Computed values

Crystal & Case & Method & Remark & Result \\
\hline
CH₃CH(CH₂)OH(ads) → CH₃CH(CH)OH(ads) + H(ads) on the Rh(111) surface & - & r2SCAN+rVV10//rev-vdW-DF2 & not checked against measurements; the slab's lower magnetic state isn't used & energy of reaction with all species adsorbed separately -0.28 eV \\
α-cristobalite SiO2(101) with 4.9 single silanols per nm² & reaction O-Sn(NMe2)3* → O-SnH(NMe2)2* + MeN=CH2 (β-hydride elimination; following O-H* + Sn(NMe2)4 → O-Sn(NMe2)3* + HNMe2; the grafted Sn is bonded to one O of the surface), 1.63 nm² cell & rev-vdW-DF2//r2SCAN+rVV10 & not checked against measurements & reaction energy to separated products at the most favorable site found 1.21 eV \\
Cl abstraction from Cp2ScCl* by AlI₃* yielding Cp2Sc* and AlClI₃* on the Al/Sc termination of Al₃Sc(111) & - & RPBE//rev-vdW-DF2 & this method puts whole depositions too far uphill & energy of reaction with all species adsorbed separately 1.02 eV \\
ligand dissociation step Ir(hfac)(CO)₂(a) → Ir(CO)₂(a) + hfac(a) at the (211) face of Ir & hfac: hexafluoroacetylacetonate & rev-vdW-DF2 & this method puts whole depositions too far uphill & energy of reaction with all species adsorbed separately -0.79 eV \\
surface reaction C₂H₂(ads) + O(ads) → CHC(ads) + OH(ads) on Ru(0001) & - & optB88-vdW//rev-vdW-DF2 & not checked against measurements & energy of reaction with all species adsorbed separately 0.68 eV \\
H₂(ads) + Cl(ads) → HCl(ads) + H(ads) on Ni/Si-terminated NiSi(111) & - & RPBE//rev-vdW-DF2 & not checked against measurements & energy of reaction with all species adsorbed separately 0.74 eV \\
bare Si(001)-2×1 surface & reaction SnH4(g) → SnH3* + H* (dissociative adsorption) at neighbouring atoms of two dimers in one row (bare Si and bare Si), 2.36 nm² cell & HSE06-D3(BJ)//r2SCAN+rVV10 & not checked against measurements; a state with two lone dangling bonds may have a lower, spin-polarized form & reaction energy relative to the separated reactants -2.50 eV \\
fragmentation of adsorbed AlH(CH₃)₂ into AlH(CH₃) and CH₃ adspecies on Al-terminated RuAl(100) & - & optB88-vdW//rev-vdW-DF2 & this method puts whole depositions too far uphill & energy of reaction with all species adsorbed separately 0.45 eV \\